DFT results

1. zinc-blende InP (space group F-43m), N on P's site next to O on P's site, charge +1, Cs symmetry: HSE06 at r²SCAN's lattice (remark: the structure may be metastable in r2SCAN) smallest bond length r(N–In) at the defect centre (64-site cell, one-point Brillouin-zone sampling) 2.157 Å, average distance between the defect O and its 3 neighbouring In atoms in a supercell of 64 lattice sites sampled at a single k-point 2.203 Å